## NiRuMo2 [P4/mmm]
BLYP results
DOS within ~0.2 eV of EF: 0.713 states/eV per atom
average Fermi velocity: 4.713 10⁵ m/s

## Al2SSe2 [I41md], on the lattice of Ga2SSe2
r²SCAN0 results
calculated minimum direct energy gap: 4.553 eV

## MgCaSrAs2 [Cmc21]
PET-OMat-S+D3(BJ) (machine-learned potential) results
compression modulus: 45 GPa

## Sn3Pb2Si3 [Amm2], at 3 GPa
DFT (PBEsol) results
cell volume per atom: 28.4 Å³/atom